H interstitial near the amorphous La2O3/amorphous HfO2 interface (amorphous HfO2 layer, 2.6 Å away from interface 1, bonded to 1 oxygen when the charge is +1, and to 1 hafnium and 2 lanthanum when it is -1) was studied in hybrid DFT (HSE06) (remark: one site in one model; a metastable level; the H stays a proton, with its electrons on the stack's own atoms; not converged with the cell's size; a charge may be bound only by the small cell; this method missed its lab check), where its thermodynamic charge-state transition energy (+1/0) measured from the valence band top of amorphous La2O3 equals 4.21 eV, its trap level (+1/0) below EC of a-La2O3 equals 0.51 eV, its thermodynamic charge-state transition energy (+1/0) measured from the valence band top of amorphous HfO2 equals 4.89 eV and its trap level (+1/0) below EC of a-HfO2 equals 0.66 eV.
Within TASK, V_O+NH near the interface of amorphous La2O3 on amorphous SiO2 (d_int = 1.8 Å (in a-La2O3, from interface #1)) (remark: one site in one model; a metastable level in HSE06; the glass itself may hold the carrier; the same calculation in HSE06 missed its lab check) is found to have a thermodynamic charge-state transition energy (+1/0) measured from the valence band top of amorphous La2O3 of 0.41 eV and a thermodynamic charge-state transition energy (0/-1) measured from the valence band top of amorphous La2O3 of 3.94 eV.